First-principles data

HSE06 on r2SCAN geometries predicts that a Ga atom (bonded to 5 O; to 4 O without the defect; 2.55 Å from the defect) at interstitial H (charge +1; as a hydroxyl; nearest metals Zn at 2.4 Å, Zn at 2.5 Å, Ga at 2.6 Å, Zn at 2.7 Å and Ga at 3.0 Å) in amorphous Ga-Zn-O with Ga:Zn = 2:1 (remark: such values missed their lab check; a learned potential made the glass; includes a lasting rearrangement of the glass) has a ⁷¹Ga NMR quadrupolar coupling parameter C_Q of -16.4 MHz.
DFT (r2SCAN) predicts that S on O's site in HfZrO4 [Pc] (on the O site with 2 Hf + 2 Zr neighbours at a mean 2.19 Å, net spin 1 μB at charge +5 and 0 μB at charge +4, in a metastable form at charge +5) (remark: it has rearranged away from the named sites; one charge is never the lowest (negative U); an unsure charge correction; one charge would lose its carrier to a band; a lower structure may be missing; from an extrapolated curve; such values missed their lab check) has a structural relaxation energy of the q = +5 state from the atomic positions of the q = +4 state of 0.62 eV and a HR factor, q = +5, starting at the q = +4 geometry of 16.
optB88-vdW//rev-vdW-DF2 gives the reaction MoO2(acac)2(g) + 1/2 CH3OH(g) → Mo(s) + 13/2 CO(g) + 4 CH4(g) (acac: acetylacetonate) (remark: this method missed its lab check, putting depositions too far uphill) a ΔE$_{el}$ for the reaction of 6.90 eV, a free energy change of the reaction at 200 °C, 1 bar of each gas of -0.29 eV, a free energy change of the reaction at 300 °C, 1 bar of each gas of -1.63 eV and a free energy change of the reaction at 400 °C, 1 bar of each gas of -2.96 eV.
r2SCAN+rVV10 gives Si2Cl6 adsorbed on fluorinated rutile TiO2(110), with 5.2 terminal F and 5.2 bridging F per nm² (coverage 0.87 per nm², reacted: split into 2 × SiFCl3 (with F from the surface, unbound), 1 Si-Si bond opened) (remark: not checked against measurements; electrons probably enter the slab's conduction band, so it's sensitive to the cell and method; depends on the slab's thickness; the surface is metastable, as it has a lower form; other products may be lower) an adsorption energy of the reacted state relative to the gas-phase molecule (negative if exothermic) of -2.70 eV.
hybrid DFT (HSE06) predicts that Tc$_{Zr}$ in baddeleyite (ZrO$_2$) (charge +1, spin 1, about C1 symmetry, nucleus: O with 1 Tc at 2.09 Å and 3 Zr at 2.19 to 2.34 Å, 2.09 Å from the atom with the most spin) has an integrated p spin density inside the atomic PAW sphere of 0.025 electrons.
RPBE predicts that W substituting for Si at the (101) twin boundary in MnP-type NiSi (one solute atom per 1.01 nm²) (remark: not checked against measurements; the fracture surfaces are metastable; may depend strongly on the coverage) has a Δ(2γ_int) per solute atom in the Rice-Wang model, solute at its most stable site on either fracture surface (negative = embrittling) of 0.11 eV.
DFT (PBEsol) predicts that the band of the Hf-F stretch of F bonded to Hf and Mo (3 modes per cell) at the reacting site after the step O-H* + MoF6 → O-MoF5* + HF on hydroxylated monoclinic HfO2(-111), with 2.3 terminal OH and 2.3 bridging OH per nm² (1.3 nm² cell) (remark: not checked against measurements; other bonds also changed, which the equation doesn't show; the product may have lower forms; less sure, as it couples to atoms that were held) has an IR intensity per cell with the field normal to the surface of 12 km/mol.
DFT (r2SCAN) predicts that an O atom (bonded to 1 In and 3 Zn; 2.57 Å from the defect) at interstitial H (charge -1; as H on metal; nearest metals Zn at 1.7 Å, Ga at 1.8 Å, In at 2.6 Å, Ga at 3.0 Å and Zn at 3.0 Å) in a-InGaZnO (In:Ga:Zn = 2:1:3) (remark: not checked against measurements; a learned potential made the glass; usually not the lowest form at this charge; without the cell's charged background, about 0.2 eV higher per unit of positive charge; with the core hole its sign may differ) has a ΔE$_B$(O 1s, initial state) with respect to the pristine-film O average of -0.23 eV and an initial-state O 1s core-level binding energy shift relative to the same atom in the defect-free structure of -0.13 eV.
DD-PBE0 on HSE06 geometries predicts that Os$_{Al}$ in Al1 N1 (charge +2, spin 1/2, about Cs symmetry, nucleus: Al with 4 N at 1.86 to 1.95 Å, 3.24 Å from the atom with the most spin, mean of 2 alike) has a ²⁷Al nuclear quadrupole coupling constant (NQCC) of 7.05 MHz and a N↑ − N↓ in the atom's Voronoi cell of 0.004 electrons.
DFT (PBEsol) gives Co diffusion along the coincidence interface of Ru(0001) with β-Si3N4(0001) (matched at 25:3 surface cells, rotated by 30°, Si3N4 strained by 2.6% and 2.6%) (remark: the same calculation in r2SCAN missed its lab check; an idealized interface) a migration energy of the Co–vacancy pair on Ru sites along [2$\bar{1}$$\bar{1}$0] of 2.96 eV, a migration energy of the Co–vacancy pair on Ru sites along [01$\bar{1}$0] of 2.96 eV, an E$_m$^[2$\bar{1}$$\bar{1}$0] (Co interstitial/interstitialcy) of 1.72 eV and an E$_m$^[01$\bar{1}$0] (Co interstitial/interstitialcy) of 1.72 eV.
r2SCAN+rVV10//rev-vdW-DF2 gives the reaction 2 Ni(PF3)4(g) + 27 AlH3(N(CH3)3)(g) → Ni2Al3(s) + 24 AlF(g) + 27 N(CH3)3(g) + 57/2 H2(g) + 8 PH3(g) (remark: this method missed its lab check, putting depositions too far uphill) a ΔE$_{el}$ for the reaction of 25.09 eV, a free energy change of the reaction at 200 °C, 1 bar of each gas of -16.11 eV, a free energy change of the reaction at 300 °C, 1 bar of each gas of -24.12 eV and a free energy change of the reaction at 400 °C, 1 bar of each gas of -32.11 eV.
ωB97M-V/SMD//B3LYP-D4 gives the aqueous oxidation of the Si-H bond of Si(SiH3)2(OH)-H (a cluster model of silicon) by H2O2 with NH3 (3 further explicit waters, etchant at 1 mol/L, its parts already together, multistep oxidation) (remark: this method missed its lab check) an electronic energy of the pre-reaction complex with respect to the separated reactants of -43.1 kJ mol⁻¹, an electronic energy of TS1 (Si–O bond formation and H transfer) relative to the separated reactants of -14.6 kJ mol⁻¹, an electronic energy of the intermediate (IM, adduct) relative to the separated-reactant asymptote of -36.9 kJ mol⁻¹, an E$_{el}$(TS2) − E$_{el}$(separated reactants) for H-O bond formation and Si-H and O-O bond cleavage of 38.8 kJ mol⁻¹ and an E$_{elec}$(PC) rel. to isolated reactants of -477.2 kJ mol⁻¹.
r2SCAN+rVV10 predicts that a surface Rh atom (bonded to 9 Rh, and to C of the adsorbate; 0.2 Å above the adsorbate-free surface's top heavy atom) beside reacted Cr(CO)6 (split into C4CrO4 (on Rh) and 2 × CO (on Rh)) on bare Rh(111) (coverage 1.01 per nm²) (remark: other products may be lower) has a shortest Rh–Rh bond of 2.66 Å, a maximum bond distance r$_{max}$(Rh–Rh) of 2.79 Å and a surface–adsorbate Rh–C bond length of 1.83 Å.
hybrid DFT (HSE06) gives Pt on Si's site next to Te on Si's site in diamond cubic Si [Fd-3m] (in its lowest form at each charge) a relaxation volume in charge state +1 with the Fermi level at the valence band maximum of 11.2 Å3, a relaxation volume at charge +1, Fermi level at the bottom of the conduction band of 8.3 Å3, a lower bound over defect orientations of the formation energy change per unit tensile biaxial strain in the (001) plane, charge +1, Fermi level at VBM of -134 meV/%, a max. slope of formation energy vs. (001) biaxial tensile strain across orientational variants of the defect, q = +1, E$_F$ = VBM of -62 meV/%, a strain derivative of the defect formation energy for uniaxial stress along [110] (tensile strain positive), charge state +1, E$_F$ at the VBM, minimum over defect orientations of -86 meV/% and an upper limit over orientations of the formation energy vs. tensile strain slope, uniaxial stress along [110], charge +1, Fermi energy at the valence band edge of 28 meV/%.
optB88-vdW on rev-vdW-DF2 geometries predicts that an ordered monolayer of the phosphonic acid C10H6F17O3P (R-PO(OH)2 → RPO3* + H2, R = 1H,1H,2H,2H-perfluorodecyl) on (111) face of bare silver (surface density 3.47 molecules per nm², 1 in each cell) (remark: this kind of calculation missed its lab check; such changes were mostly too negative; noisy by about 0.05 eV) has a ΔWF upon coating of 2.18 eV.
PBEsol on HSE06 geometries predicts that the (Ca$_{Ga}$–Mg$_{Ga}$) defect complex in Ga1 N1 (charge -1, spin 1/2, about Cs symmetry, nucleus: Ga with 4 N at 1.93 to 1.94 Å, 1.93 Å from the atom with the most spin, mean of 2 alike) has an e²qQ/h for ⁶⁹Ga of 8.51 MHz and a N↑ − N↓ in the atom's Voronoi cell of -0.002 electrons.
TASK gives a Si dangling bond (backed by three Si) with added S near the interface of HfO2 on Si(001) (0.6 Å into the Si from interface 1, the upper (001) face of Si against HfO2) (remark: one site in one model; shallow levels aren't counted; a lower structure may be missing; the passivant also bonds to other atoms; the defect moves or rebonds away from this site) a charge state of lowest formation energy over the whole Si band gap of 0.00 e.
PBEsol on r2SCAN geometries predicts that Ga$_{i}$ in C2 Si1 Ti3 [P6$_3$/mmc, no. 194] (remark: not checked against measurements; it pushes an atom of Si off its site) has a dissolution energy of Ga, referenced to bulk Ga of 1.10 eV.
rev-vdW-DF2//r2SCAN+rVV10 predicts that the reaction O-H* + O-BH2* → (O)2BH* + H2 (later ligand exchange; following O-H* + BH3 → O-BH2* + H2; the grafted B is bonded to one O and one OH of the surface) on amorphous SiO$_2$ with a surface OH density of 4.1 nm⁻² (periodic cell with a 1.45 nm² cross section) (remark: not checked against measurements; one patch of a glass that a learned potential made) has a reaction energy to the separated products of -0.94 eV, a ΔE$_{rxn}$ to the adsorbed products, prior to product desorption of -1.01 eV and a volatile by-product desorption energy of 0.07 eV.
hybrid DFT (HSE06) predicts that a vanadium atom occupying an In lattice site in ordered In$_{0.25}$Al$_{0.75}$As [P$\bar{4}$3m, no. 215] (atomically ordered alloy) (remark: this method missed its lab check on levels) has a spectral width of the emission at T = 300 K (h⁺ capture, initial q = -1) of 0.24 eV.
ωB97M-V//ωB97X-D3(BJ) predicts that the gas-phase addition Mo((CH3)3CN)2(N(CH3)2)2 + BH3 → MoH(BH2NC(CH3)3)((CH3)3CN)(N(CH3)2)2 has an Eckart transmission coefficient for the highest-energy transition state at 100 °C of 1, an Eckart transmission coefficient for the highest-energy transition state at 200 °C of 1, an Eckart transmission coefficient for the highest-energy transition state at 300 °C of 1 and an Eckart transmission coefficient for the highest-energy transition state at 400 °C of 1.
DFT (r2SCAN) gives the (Be$_{Ga}$–V$_{O}$) defect complex in β-Ga$_2$O$_3$ (CN(Ga site) = 6 O at 2.00 Å on average, CN(O site) = 3 Ga at 1.87 Å on average, total moment 1 μ_B in the 0 charge state and 0 μ_B in the -1 charge state, using the metastable structure of the 0 charge state) (remark: one charge is never the lowest (negative U); the host also self-traps holes; such energies were too low in their lab check) a vertical emission energy for recombination of a valence band hole with the defect in charge state -1 of 0.42 eV and an optical ionization energy (vertical) for hole detrapping from charge 0 of 2.78 eV.
collision-limit rate theory on r2SCAN-D4//ωB97X-D3(BJ) predicts that the gas-phase conversion of HfH$_2$I$_2$ to HfH$_3$I via protonolysis by H$_2$ with release of HI (remark: the same calculation in ωB97M-V missed its lab check on rates; no saddle was found, and the real rate may be far lower) has a log10 of the upper-bound bimolecular rate constant in cm³/(molecule·s) at 100 °C (high-pressure limit) of -36.0, a log10 of the upper-bound bimolecular rate constant in cm³/(molecule·s) at 200 °C (high-pressure limit) of -30.1, a log10 of the upper-bound bimolecular rate constant in cm³/(molecule·s) at 300 °C (high-pressure limit) of -26.2 and a log10 of the upper-bound bimolecular rate constant in cm³/(molecule·s) at 400 °C (high-pressure limit) of -23.5.
ωB97X-D3(BJ) gives the gas-phase MoI$_4$ + Si$_2$H$_6$ silylation product complex before separation into Mo(SiH$_3$)I$_3$ and SiH$_3$I (total spin 1) a r(Si–I) for the bond made in the reaction of 2.45 Å and a Mayer bond order of the new Si–I bond made by the reaction of 1.04.